formula, theory, mean plasma frequency [eV]
CsCl-type RuSc, "r2SCAN, from the Fermi surface", 7.64